glassy InGaZnO$_4$, O atom (bonded to 2 In and 2 Zn; 2.78 Å from the defect) at interstitial H (charge +1; as a hydroxyl; nearest metals Ga at 2.4 Å, Zn at 2.5 Å, Zn at 2.7 Å, Zn at 2.8 Å and Ga at 2.9 Å) by DFT-r2SCAN (remark: such values missed their lab check; a learned potential made the glass; includes a lasting rearrangement of the glass) -> C_Q (e²qQ/h) of ¹⁷O 3.06 MHz, asymmetry η$_Q$ of the quadrupole coupling tensor 0.46